First-principles data

DD-r²SCANH with spin-orbit coupling predicts that Cs2CaCl4 in Pbam has an excess of the smallest direct bandgap over the fundamental bandgap at the DD-r2SCANH level of 0.00 eV.
DD-r²SCANH with spin-orbit coupling predicts that KNbWO6 in Ima2 has an excess of the smallest direct bandgap over the fundamental bandgap at the DD-r2SCANH level of 0.01 eV.
DD-r²SCANH with spin-orbit coupling gives LuHfN2Cl in P3m1 an excess of the smallest direct bandgap over the fundamental bandgap at the DD-r2SCANH level of 0.21 eV.
DD-r²SCANH with spin-orbit coupling gives Ra2BaPoO6 in Fm-3m an excess of the smallest direct bandgap over the fundamental bandgap at the DD-r2SCANH level of 0.26 eV.
DD-r²SCANH with spin-orbit coupling gives La2LuAlO6 in C2/m an excess of the smallest direct bandgap over the fundamental bandgap at the DD-r2SCANH level of 0.18 eV.
DD-r²SCANH with spin-orbit coupling gives Rb2HfOF4 in P4/mmm an excess of the smallest direct bandgap over the fundamental bandgap at the DD-r2SCANH level of 0.00 eV.
DD-r²SCANH with spin-orbit coupling predicts that KAs4O6Br in P6/mmm has an excess of the smallest direct bandgap over the fundamental bandgap at the DD-r2SCANH level of 0.26 eV.
DD-r²SCANH with spin-orbit coupling gives monoclinic Cu2SiS3 an excess of the smallest direct bandgap over the fundamental bandgap at the DD-r2SCANH level of 0.00 eV.
DD-r²SCANH with spin-orbit coupling gives NaCuS in P4/nmm an excess of the smallest direct bandgap over the fundamental bandgap at the DD-r2SCANH level of 0.00 eV.
DD-r²SCANH with spin-orbit coupling gives LuAlO3 in Imma an excess of the smallest direct bandgap over the fundamental bandgap at the DD-r2SCANH level of 0.00 eV.
DD-r²SCANH with spin-orbit coupling gives RbTaF6 in R-3 an excess of the smallest direct bandgap over the fundamental bandgap at the DD-r2SCANH level of 0.02 eV.
DD-r²SCANH gives K2COS2·2H2O in P1 an excess of the smallest direct bandgap over the fundamental bandgap at the DD-r2SCANH level of 0.12 eV.
DD-r²SCANH with spin-orbit coupling gives Li3Bi2O2F5 in Cmc21 an excess of the smallest direct bandgap over the fundamental bandgap at the DD-r2SCANH level of 0.10 eV.
DD-r²SCANH with spin-orbit coupling gives LaAlSiO5 in P31 an excess of the smallest direct bandgap over the fundamental bandgap at the DD-r2SCANH level of 0.05 eV.
DD-r²SCANH with spin-orbit coupling gives CuHgPS4 in Pna21 an excess of the smallest direct bandgap over the fundamental bandgap at the DD-r2SCANH level of 0.00 eV.
DD-r²SCANH with spin-orbit coupling gives LuBiO2I2 in P4mm an excess of the smallest direct bandgap over the fundamental bandgap at the DD-r2SCANH level of 0.22 eV.
DD-r²SCANH with spin-orbit coupling gives K3Bi2O2F5 in P4/nmm an excess of the smallest direct bandgap over the fundamental bandgap at the DD-r2SCANH level of 0.00 eV.
DD-r²SCANH with spin-orbit coupling gives ordered BSe0.2S0.8 in P-1 an excess of the smallest direct bandgap over the fundamental bandgap at the DD-r2SCANH level of 0.45 eV.
DD-r²SCANH gives K2S3 in Cmc21 an excess of the smallest direct bandgap over the fundamental bandgap at the DD-r2SCANH level of 0.06 eV.
DD-r²SCANH with spin-orbit coupling predicts that PbLu2O4 in Pnma has an excess of the smallest direct bandgap over the fundamental bandgap at the DD-r2SCANH level of 0.05 eV.
DD-r²SCANH with spin-orbit coupling predicts that CuAlSe2 in P-42c has an excess of the smallest direct bandgap over the fundamental bandgap at the DD-r2SCANH level of 0.00 eV.
DD-r²SCANH gives Si3O4F4 in I4/mcm an excess of the smallest direct bandgap over the fundamental bandgap at the DD-r2SCANH level of 0.08 eV.
DD-r²SCANH with spin-orbit coupling predicts that Cs2SiF6 in P-3m1 has an excess of the smallest direct bandgap over the fundamental bandgap at the DD-r2SCANH level of 0.00 eV.
DD-r²SCANH with spin-orbit coupling predicts that BaPbF6 in R-3m has an excess of the smallest direct bandgap over the fundamental bandgap at the DD-r2SCANH level of 0.14 eV.